aqueous-phase [NbO(C2O4)(OH)(H2O)2], distorted octahedral, singlet, ligand bound by 2 carboxyl O; ligand, in any protonation state: oxalate by B3LYP-D4/C-PCM with no outer waters => shortest bond length from Nb to the ligand's carboxyl O 2.055 Å, longest bond length from Nb to the ligand's carboxyl O 2.120 Å, bond length from Nb to oxo 1.718 Å, bond length from Nb to hydroxide 1.918 Å, shortest bond length from Nb to water 2.162 Å, longest bond length from Nb to water 2.356 Å